Q: What does HSE06 give for interstitial indium near the interface between amorphous Al2O3 and the underlying amorphous InGa3Zn2O8 (1.0 Å into the amorphous Al2O3 from interface 1, bonded to 4 O at charge +3) (remark: one site in one model; shallow levels aren't counted; includes a wider rearrangement of the stack; the defect moves or rebonds away from this site)?
A: The stable charge state q for any EF in the a-InGa3Zn2O8 gap is 3 e.